DFT results

* cinnabar-type HgSe: rev-vdW-DF2 lattice constant a 4.319 Å, lattice constant c 9.851 Å
* NTiZr (Pmmn): HISS density of states within about 0.4 eV of the Fermi level 0.491 states/eV per atom
* Ag3Ga3Mg (R-3): HSE06 hybrid DFT theoretical band gap 0.00 eV
* perovskite FeO3Sr, Hf(Fe) center, 1 in every 7 substituted: HSE06 hybrid DFT density of states within about 0.4 eV of the Fermi level 0.010 states/eV per atom, net spin moment of the cell 24 μB, largest spin moment on one atom 3.430 μB
* CrCoTe2Br2 (P-1): TASK largest spin moment on one atom 3.641 μB
* Cd3LaMgSr3 (I4/mmm): OFR2 density of states within about 0.4 eV of the Fermi level 0.840 states/eV per atom
* monoclinic Ag2CO3, Se(C) center, 1 in every 6 substituted: DFT-LDA theoretical widest gap near the Fermi level 0.561 eV, theoretical gap between filled and empty levels 0.561 eV [observed: undoped Ag2CO3 (monoclinic, P21/m): band gap = 2.5 eV]
* Tl3SCl (C2/m), neutral Cl vacancy, 30-atom cell, from the pure elements: rVV10 formation energy 2.89 eV
* ordered WGe0.8Si1.2 (I4mm), Mo(W) center (next to 4 Ge and 6 Si), 20% Mo doping: r2SCAN meta-GGA density of states within about 0.4 eV of the Fermi level 0.145 states/eV per atom
* As4CaCo4La (101) surface (P4/mmm), thickness t = 14.8 Å: vdW-DF2 density of states within about 0.2 eV of the Fermi level 0.642 states/eV per atom, spin polarisation near the Fermi level 14.40 %, largest spin moment on one atom 0.679 μB
* Sn2SrZn2 (P21/m): r2SCAN meta-GGA volume 24.2 Å³/atom
* ordered ZrAuAl0.5Ga0.5 (P-4m2): DFT (PBEsol) volume 20.2 Å³/atom
* B8FeMo6V (Cm): DFT (PBEsol) density of states within about 0.4 eV of the Fermi level 0.552 states/eV per atom, spin polarisation near the Fermi level -8.32 %, largest spin moment on one atom 1.545 μB, energy of mixing from VMo3B4 and FeMo3B4 in the Pm structure 3.666 meV/atom
* CoMn2O6 (C2/m), freestanding sheet, thickness 1 layer: rVV10 (remark: not the ground state) magnetic moment 0.76 μB/atom
* B4RuU (Cmmm): r2SCAN meta-GGA lattice constant a 7.290 Å, lattice constant b 9.367 Å, lattice constant c 3.516 Å, density 10.58 g/cm³, mean distance to the nearest neighbour 1.972 Å, shortest distance between two atoms 1.733 Å
* AlCo2Cu2 (001) surface (I4/mmm), thickness t = 14.2 Å: EAM (force field) surface energy 1.57 J/m2
* Sc3Pd12Sb (P4/mmm), neutral Pd vacancy (site 1 of 5), 32-atom cell: r2SCAN meta-GGA density of states within about 0.4 eV of the Fermi level 0.429 states/eV per atom
* S4Se2Sn3, freestanding sheet: r2SCAN meta-GGA electron affinity 5.18 eV
* ordered BaMg2In0.5Ga1.5 (P-4m2), Cd(Mg) center (site 2 of 3), 1 in every 16 substituted: DFT (PBEsol) density of states within about 0.4 eV of the Fermi level 0.632 states/eV per atom
* Al2TiV, thin (100)-oriented layer, film thickness ca. 8 Å, Miller indices {110} referred to the underlying tetragonal lattice: DFT-LDA work function 4.40 eV
* ordered In0.5Ga1.5Te5 (Cm): HSE06+D3 mean distance from Ga to its 4 nearest neighbours 2.658 Å, mean distance from In to its 4 nearest neighbours 2.803 Å
* MnSn4Te5 (I4): HSE12s (remark: not the ground state) largest spin moment on one atom 4.746 μB
* ordered Zr0.5Ti1.5TaGe2 (Amm2): DFT (PBEsol) bulk modulus 162 GPa
* GaIn5N6 (P2), neutral H(i) center, 24 atoms per supercell, pure elements as reference: PET-OMat-S+D3(BJ) (machine-learned potential) formation energy 0.64 eV
* I2S2Ti, Sb(S) center (site 1 of 2) in a sheet, 1 in every 12 substituted: optPBE-vdW net spin moment of the cell 1 μB, largest spin moment on one atom 0.188 μB
* O3W (P-421m): r2SCAN meta-GGA lattice constant a 7.565 Å, lattice constant c 3.898 Å
* AlFeGa4 (I4/mcm): PET-OMat-S (machine-learned potential) volume 16.0 Å³/atom
* FeLa2LiO6 (R-3), Cd(Fe) center, 1 in every 4 substituted: DD-r²SCANH (remark: not the ground state) theoretical widest gap near the Fermi level 0.995 eV, theoretical gap between filled and empty levels 0.000 eV, net spin moment of the cell 10 μB, largest spin moment on one atom 2.677 μB
* Sb3Sc10Te3 (P-62m), I(Te) center, 1 in every 6 substituted: r²SCAN+SOC substitution energy 1.60 eV
* IrSiTe (001) surface (P21/c), thickness t = 11.6 Å: r2SCAN meta-GGA surface energy 1.16 J/m2
* Ni3WZn2 (110) surface (P4/mmm), thickness t = 5.6 Å: vdW-DF-cx density of states within about 0.2 eV of the Fermi level 0.704 states/eV per atom
* Al21As9P10Si2 (P3), two solute atoms far from each other: AM05 theoretical widest gap near the Fermi level 1.206 eV, theoretical gap between filled and empty levels 0.000 eV